{"formula": "surface obtained by adding 8.5 F atoms per nm² to pristine Si(100) with tilted dimers in p(2×2) order", "case": "one impact of a neutral 25 eV Ar atom, perpendicular incidence, target point 0.1 Å from the highest Si, line 0.78 Å from F lying 1.4 Å above the top and 0.10 Å from Si lying at the top, substrate at 0 K", "xc": "r2SCAN+rVV10 on r2SCAN geometries", "remark": "not checked against measurements; one trajectory, not a mean", "net energy change of the relaxed slab plus any departed species at rest, relative to the pristine slab and the free projectile [eV]": 3.55}
{"formula": "aminated monoclinic HfO2(001), with 3.8 bridging NH2 and 3.8 bridging OH per nm², after adding 3.8 HF per nm²", "case": "one impact of a neutral 50 eV Ar atom, impinging normally, impact parameters 0.12 Å (F, 0.3 Å above the top) and 1.94 Å (Hf, 0.8 Å below the top), slab 0 K", "xc": "r²SCAN", "remark": "not checked against measurements; one trajectory, not a mean", "net energy change of the relaxed slab plus any departed species at rest, relative to the pristine slab and the free projectile [eV]": 3.17}
{"formula": "unsupported monolayer h-BN", "case": "one impact of a neutral 5 eV F atom, incident along the normal, on a line that passes 0.71 Å from B at the top and 0.73 Å from N at the top, slab at 0 K", "xc": "RPBE on r2SCAN geometries", "remark": "not checked against measurements; one trajectory, not a mean", "net energy change after the F impact: relaxed slab with the F plus whatever left it at rest, minus pristine slab plus free F [eV]": -1.55}
{"formula": "bare amorphous Al2O3", "case": "one impact of a neutral 35 eV Ar atom, normally incident, offset 0.1 Å from the centre of the widest interatomic gap at the top, straight-line path 0.60 Å from the O 1.6 Å below the top and 1.78 Å from the Al 1.7 Å below the top, Ts = 0 K", "xc": "r2SCAN+rVV10 on r2SCAN geometries", "remark": "not checked against measurements; one trajectory, not a mean; a learned potential made the glass", "net energy change of the relaxed slab plus any departed species at rest, relative to the pristine slab and the free projectile [eV]": 2.04}
{"formula": "GaN(0001), with three Cl for every four top Ga atoms", "case": "one impact of a neutral 25 eV Ar atom, incident along the normal, aimed at a point 0.1 Å from the highest atom, which is Cl, on a line that passes 0.13 Å from Cl 2.1 Å above the top and 0.40 Å from Ga at the top, slab at 0 K", "xc": "r²SCAN", "remark": "not checked against measurements; one trajectory, not a mean; too near zero to tell its sign", "net energy change of the relaxed slab plus any departed species at rest, relative to the pristine slab and the free projectile [eV]": 0.01}
{"formula": "α-cristobalite SiO2(101) with 2.4 trimethylsilyl ether groups/nm² and 2.4 OH/nm²", "case": "one impact of a neutral 25 eV Ar atom, incident along the normal, on a line that passes 1.79 Å from H 0.4 Å above the top and 1.19 Å from H 0.1 Å below the top, slab at 0 K", "xc": "RPBE on r2SCAN geometries", "remark": "not checked against measurements; a longer run might end differently; one trajectory, not a mean", "net energy change of the relaxed slab plus any departed species at rest, relative to the pristine slab and the free projectile [eV]": 0.42}
{"formula": "pristine Mo(110)", "case": "one impact of a neutral 75 eV Ar atom, 0 K slab, normal-incidence trajectory whose line lies 0.87 Å from one Mo at the top and 0.84 Å from another Mo 2.1 Å under the top", "xc": "r²SCAN", "remark": "not checked against measurements; not converged with the k-mesh; one trajectory, not a mean", "net energy change of the relaxed slab plus any departed species at rest, relative to the pristine slab and the free projectile [eV]": 8.28}
{"formula": "clean MgO(100) surface", "case": "one impact of a neutral 5 eV H atom, incident along the normal, on a line that passes 1.09 Å from O at the top and 1.11 Å from Mg at the top, slab at 0 K", "xc": "r²SCAN", "remark": "not checked against measurements; one trajectory, not a mean", "net energy change after the H impact: relaxed slab with the H plus whatever left it at rest, minus pristine slab plus free H [eV]": 0.39}
{"formula": "bare monoclinic ZrO2(-111)", "case": "one impact of a neutral 25 eV Ar atom, incident along the normal, aimed at a point 0.1 Å from the highest Zr atom, on a line that passes 1.71 Å from O at the top and 0.10 Å from Zr 0.9 Å below the top, slab at 0 K", "xc": "PBEsol on r2SCAN geometries", "remark": "not checked against measurements; one trajectory, not a mean; too near zero to tell its sign", "net energy change of the relaxed slab plus any departed species at rest, relative to the pristine slab and the free projectile [eV]": 0.04}
{"formula": "initially bare TiN(100), after adding 8.4 Cl per nm²", "case": "one impact of a neutral 50 eV Ar atom, normal incidence (polar angle 0°), impact parameter 0.1 Å to the highest atom (Cl), 0.10 Å to Cl 2.2 Å above the top and 0.10 Å to Ti at the top, slab temperature 0 K", "xc": "r²SCAN", "remark": "not checked against measurements; an atom too slow to escape was removed all the same; one trajectory, not a mean", "net energy change of the relaxed slab plus any departed species at rest, relative to the pristine slab and the free projectile [eV]": 2.85}
{"formula": "single layer of MoS2", "case": "one impact of a neutral 25 eV Ar atom, normal incidence, aimed 0.1 Å from the highest atom (S), path passing 0.10 Å from S at the top and 1.73 Å from Mo 1.6 Å below the top, slab at 0 K", "xc": "r²SCAN", "remark": "not checked against measurements; one trajectory, not a mean", "net energy change of the relaxed slab plus any departed species at rest, relative to the pristine slab and the free projectile [eV]": 5.81}